{"formula": "ytterbium oxide chloride", "sg": "P213, #198", "xc": "r2SCAN+rVV10", "E_form [eV atom⁻¹]": -3.03, "observed": "YbOCl (R-3m): formation enthalpy = -962 kJ/mol, or -3.32 eV/atom (298 K)"}
{"formula": "lanthanum gadolinium oxide (La3GdO6)", "sg": "P-3m1, #164", "xc": "r2SCAN", "max. atomic moment [μB]": 6.85, "volume magnetization μ0M [T]": 0.00, "energy gain of the FM state over the most stable alternative spin configuration [meV per magnetic atom]": 0.0}
{"formula": "iron gallium oxide (Fe3GaO6)", "sg": "Pna21, #33", "xc": "r2SCAN+U", "max. atomic moment [μB]": 3.91, "volume magnetization μ0M [T]": 0.55, "energy gain of the FM state over the most stable alternative spin configuration [meV per magnetic atom]": -172}
{"formula": "Ca3CuO2F4", "sg": "P4/mmm, #123", "xc": "r2SCAN", "max. atomic moment [μB]": 0.47, "volume magnetization μ0M [T]": 0.00, "energy gain of the FM state over the most stable alternative spin configuration [meV per magnetic atom]": -38}
{"formula": "calcium iridium platinum boride (Ca2Ir6Pt3B6)", "sg": "C222, #21", "xc": "r2SCAN", "net magnetization [μB per atom]": 0.00}
{"formula": "NaIn3Te4", "sg": "I422", "xc": "HSEsol", "volume [A^3/atom]": 30.6}
{"formula": "Sr4CoO5", "sg": "Cmcm", "xc": "r2SCAN", "calculated density [g/cm3]": 5.11, "cohesive energy [eV atom⁻¹]": 5.20}
{"formula": "manganese(II) orthogermanate", "sg": "Cmcm, #63", "xc": "r2SCAN+U", "volume [A^3/atom]": 12.1}